First-principles data

Ir Σ5 (001) twist GB (fcc) with S, one segregated atom for every 0.74 nm² of boundary
functional: r2SCAN meta-GGA
remark: not checked against measurements
E(solute at its as-cleaved free-surface site) − E(solute on a substitutional site in bulk Ir): -4.86 eV